Computed values

We ran r2SCAN+rVV10 on the noncentrosymmetric orthorhombic Pca2₁ polymorph of Hf$_{0.5}$Zr$_{0.5}$O$_2$ (single-domain (101) epitaxial film at +3% in-plane biaxial strain, single Hf$_{16}$Zr$_{16}$O$_{64}$ SQS, 1 ∥ long axis, 3 ∥ polarization defined relative to the fluorite phase) (remark: not checked against measurements) and found that its piezoelectric constant e$_{31}$ is -3.95 C/m2, its piezoelectric constant e$_{32}$ is -2.50 C/m2, its piezoelectric constant e$_{15}$ is -0.46 C/m2 and its piezoelectric constant e$_{24}$ is 0.73 C/m2. We ran r2SCAN+rVV10//rev-vdW-DF2 on the reaction Ti(N(CH3)2)2(NH)Cl2* → Ti(N(CH3)2)2(HCl)NCl* on N/Ti-terminated TiN(100) (remark: this method puts whole depositions too far uphill) and found that its Δ$_r$E for separately adsorbed species is 1.84 eV. When N trapped at a vacancy of Ni in NiAl (Pm$\bar{3}$m) (N coordinated by 1 Ni and 4 Al) is calculated with DFT-r2SCAN (remark: rough, from a coarse k-mesh), the trace of the relaxation volume tensor is 1.4 Å^3. We ran scalar-relativistic MP2 on an isolated pair of neutral C and Xe atoms (lowest electronic state found, relative to the separate atoms) (remark: not checked against measurements) and found that its interaction energy at a separation of 1.6 Å is 4.882 eV, its interaction energy at a separation of 1.8 Å is 1.907 eV, its interaction energy at a separation of 2 Å is 0.706 eV, its interaction energy at a separation of 2.2 Å is 0.230 eV and its interaction energy at a separation of 2.4 Å is 0.040 eV. We ran DFT (LDA) on polar orthorhombic (Pca21) Hf0.5Zr0.5O2 with Tb on 12.5% of the cation sites and compensating vacancies on 3.12% of the O sites (stress-free, one quasi-random Hf14Zr14Tb4O62 cell) (remark: not checked against measurements) and found that its a-axis lattice parameter is 5.202 Å, its unit-cell dimension along the b axis is 5.041 Å and its c-axis lattice parameter is 5.083 Å. We ran rev-vdW-DF2//r2SCAN+rVV10 on the reaction H* + H* → H2(g) (recombinative desorption) at neighbouring atoms of two dimers in one row (Si-H and Si-H) on H-terminated Si(001)-(2×1) with a nearby top-layer C atom (one atom, nearest equivalent site not bonded to the reaction site) (in-plane supercell area 2.36 nm²) (remark: r2SCAN+rVV10 missed its lab check on barriers) and found that its E$_{act}$ is 2.09 eV, its E$_a$,rev (from adsorbed products) is -0.05 eV and its ΔE‡_overall, largest rise from any state to a subsequent one, desorption step included is 2.22 eV. We ran DFT-HSE06 on Mn on Si's site in diamond cubic Si (Fd-3m) (charge 0, spin 3/2, about C3v symmetry, nucleus: Si with 4 Si at 2.33 to 2.36 Å, 3.85 Å from the atom with the most spin, mean of 3 alike) (remark: may be spin-contaminated) and found that its atomic spin population (Voronoi partitioning) is 0.000 electrons, its s-orbital spin population in the atom's PAW sphere is 0.001 electrons, its p-orbital spin population in the atom's PAW sphere is -0.003 electrons and its d-projected spin magnetization within the atom's PAW sphere is 0.001 electrons. We ran harmonic transition-state theory on optB88-vdW//rev-vdW-DF2 on SiH$_2$F$_2$(ads) → SiH$_2$F(ads) + F(ads) on CoSi(100) with mixed Co/Si termination (remark: the same calculation in rev-vdW-DF2 missed its lab check on barriers; it probably has a faster way to split) and found that its log10(k$_f$/s⁻¹) at 200 °C is 6.8, its log10(k$_f$/s⁻¹) at 300 °C is 7.7, its log10(k$_f$/s⁻¹) at 400 °C is 8.4, its log10 of the reverse rate coefficient in s⁻¹ per surface site at 300 °C, for unit coverages of the reacting species is 9.8 and its log10 of the reactive uptake coefficient per gas-surface collision at T = 300 °C is 0.0. When a Ga atom (neighbours O at 1.81, 1.83, 1.83 and 1.87 Å; nearest metal Ga at 2.89 Å) in amorphous 1:4:1 indium-gallium-zinc oxide (quenched sample no. 1, free of defects) is calculated with r2SCAN ΔSCF (remark: not checked against measurements; a learned potential made the glass), the Ga 2p binding energy relative to the average for gallium in the defect-free film is -0.01 eV. When an O atom (bonded to 2 Si at 1.62 to 1.63 Å with an angle of 127°; 6.1 Å into the amorphous SiO2 from the interface at the N face (000-1) of Al0.25Ga0.75N) in a stack of SiO$_2$ on polar-face Al$_{0.25}$Ga$_{0.75}$N is calculated with DFT-HSE06 (remark: one small model of the interface), the IAO atomic charge of oxygen in the electronic ground state is -0.94 e. We ran r2SCAN ΔSCF on an Al–Si defect pair (Al$_{\mathrm{Si}}$–Si$_{\mathrm{N}}$) in β-Si$_3$N$_4$ (P6$_3$/m) (charge +2, on the N site with 3 Si at 1.73 Å, atom: Al with 4 N at 1.80 to 2.07 Å, part of the defect) (remark: such values missed their lab check, which had only other elements) and found that its ΔE$_B$(Al 2p) relative to Al_Si (q = -1) is 3.14 eV, its initial-state contribution to the Al 2p core-level shift relative to substitutional Al on the Si site in charge state -1 is 3.34 eV and its final-state contribution to the Al 2p core-level shift relative to Al on the Si site in charge state -1 is -0.20 eV. When the dissociation of adsorbed Al(CH$_3$)F$_2$ into adsorbed Al(CH$_3$)F and F on Mo(110) is calculated with harmonic transition-state theory on r2SCAN+rVV10//rev-vdW-DF2 (remark: the same calculation in rev-vdW-DF2 missed its lab check on barriers), the log10(k$_f$/s⁻¹) at 200 °C is 7.1, the log10(k$_f$/s⁻¹) at 300 °C is 8.2, the log10(k$_f$/s⁻¹) at 400 °C is 8.9, the log10 of the reverse rate coefficient in s⁻¹ per surface site at 300 °C, for unit coverages of the reacting species is 11.7 and the log10 of the reactive uptake coefficient per gas-surface collision at T = 300 °C is 0.0. When the etch step HCl(g) → Cl (on 1 Zr) + H (on 1 O) (HCl splitting its H-Cl bond, starting over Zr and O) on fluorinated monoclinic ZrO2(-111), with 18.0 F per nm² (1.33 nm² cell) is calculated with HSE06-D3(BJ)//r2SCAN+rVV10 (remark: the saddle covers only a later part of the step; the surface is metastable, as it has a lower form), the calculated thin-slab band gap including surface states at the transition state is 5.00 eV. When the surface reaction Hf(NH)Cl$_3$_ads → HfCl$_3$_ads + NH_ads at the Hf/N-terminated (100) surface of HfN is calculated with RPBE//rev-vdW-DF2 (remark: only an estimate, as no saddle converged), the forward barrier E$_a$,fwd, referenced to the adsorbed reactant is 2.48 eV. We ran harmonic transition-state theory on rev-vdW-DF2 on Cl transfer from adsorbed cyclo[C(CH$_2$CH$_3$)(SiCl$_3$)CHCHCHCH] to the Si-terminated IrSi(011) surface (indexed with b < a < c) to form adsorbed cyclo[C(CH$_2$CH$_3$)(SiCl$_2$)CHCHCHCH] (remark: this method missed its lab check on barriers) and found that its log10(k$_f$/s⁻¹) at 200 °C is -8.1, its log10(k$_f$/s⁻¹) at 300 °C is -4.4, its log10(k$_f$/s⁻¹) at 400 °C is -1.8, its log10 of the reverse rate coefficient in s⁻¹ per surface site at 300 °C, for unit coverages of the reacting species is -19.8 and its log10 of the reactive uptake coefficient per gas-surface collision at T = 300 °C is -8.3. When an O atom (in C5H7O2; bonded to C, and to 2 Hf of the surface) of reacted acetylacetone (enol) (split into C5H7O2 (on Hf) and H (on O)) on bare monoclinic HfO2(001) (coverage 0.95 per nm²) is calculated with r2SCAN ΔSCF on r2SCAN+rVV10 geometries (remark: its lab check passed, but had no case like this; the surface is metastable, as it has a lower form; other products may be lower), the O 1s binding energy (referenced to the vacuum level of the adsorbate-free surface, calibrated to one measured line) is 538.25 eV, the O 1s BE shift from the substrate signal is 2.20 eV, the initial-state term of ΔE$_B$(O 1s) relative to the substrate line is 1.58 eV and the final-state term of ΔE$_B$(O 1s) relative to the substrate peak is 0.62 eV. When an O atom (of a hydroxyl; neighbours Ga at 1.84 Å (which has 4 O), Ga at 1.87 Å (5 O); H at 1.006 Å; 1.01 Å from the defect) at interstitial H (charge +1; as a hydroxyl; nearest metals Ga at 2.3 Å, Ga at 2.4 Å, Ga at 2.4 Å, Ga at 2.8 Å and Ga at 3.0 Å) in amorphous Ga2O3 (1 eV broadening, energy scale calibrated to ZnO's measured peak) is calculated with LAK with a full core hole on r2SCAN geometries (remark: not checked against measurements; a learned potential made the glass), the oxygen K-edge photoabsorption cross section at peak 1 of 2 is 1.13 Mb and the σ$_{peak}$ (O K-edge, 2nd of 2 peaks) is 1.25 Mb. We ran r2SCAN+rVV10 on Pd adatom on a free-standing 1T-PtSe$_2$ monolayer containing a single top-layer Se vacancy (adsorbed from above) and found that its net atomic charge of Pd from Bader analysis is 0.11 e, its Hirshfeld moment on Pd is 0.00 μB, its total magnetic moment is 0 μB and its shortest Pd-Pt distance is 2.56 Å. When Ga on the Al site (Ga$_{\mathrm{Al}}$) in α-Al$_2$O$_3$ (R$\bar{3}$c) (charge +1, spin 1/2, about C1 symmetry, nucleus: Al with 6 O at 1.83 to 2.03 Å, 2.03 Å from the atom with the most spin) is calculated with DD-PBE0 on HSE06 geometries, the aluminum-27 nuclear quadrupole coupling eQV_zz/h is 3.86 MHz and the atomic spin population (Voronoi partitioning) is -0.005 electrons. When Cu on the Hf site (Cu$_{\mathrm{Hf}}$) in ordered Hf$_{0.5}$Zr$_{0.5}$O$_2$ (Pc) (polar orthorhombic phase, Hf and Zr in alternate (001) planes, charge +1, spin 2, about C1 symmetry, nucleus: Cu with 6 O at 1.94 to 2.22 Å, part of the defect and with the most spin) is calculated with PBEsol on HSE06 geometries (remark: not checked against measurements; this charge is never the stable one; a lower, rearranged state exists; not a gapped ground state in this method), the copper-63 quadrupolar coupling constant is 7.86 MHz. When gaseous SiH3(NMe2) (name: (dimethylamino)silane) is calculated with ωB97M-V//ωB97X-D3(BJ), the nitrogen 2p content of the orbital vacated by vertical electron removal is 68 %, the hydrogen 1s content of the orbital vacated by vertical electron removal is 26 % and the r$_{rms}$ of the orbital vacated on vertical ionisation is 1.6 Å. We ran HSE06 on r2SCAN geometries on an O atom (bonded to 3 In and 1 Ga at 1.87 to 2.28 Å) in amorphous 4:1:1 indium-gallium-zinc oxide (quenched sample no. 2, free of defects) (remark: such values missed their lab check; a learned potential made the glass) and found that its electric quadrupole coupling constant C_Q of the O-17 nucleus is 3.65 MHz. We ran TASK on r2SCAN geometries on β-Ga$_2$O$_3$:B (C2/m) with [B] = 1.6×10²¹ cm⁻³ (4.17% of the Ga sites) (neutral dopant in a periodic supercell, site coordinated by 4 O, undoped r2SCAN lattice parameters, C$_s$ site symmetry, without SOC) (remark: not checked against measurements; another form is close in energy, and other methods may prefer it) and found that its no. of free carriers per dopant (host conduction or valence band) is 0.00. When an intermediate of the gas-phase oxidative addition Rh(acac)(CO) + SiH2Cl2 → Rh(SiH2Cl)(acac)Cl(CO) (singlet, with both the old and the new bonds; acac: acetylacetonate) is calculated with PW6B95-D3(BJ)//ωB97X-D3(BJ) (remark: not checked against measurements), the 298 K enthalpy referenced to the isolated reactants is -90.0 kJ mol⁻¹.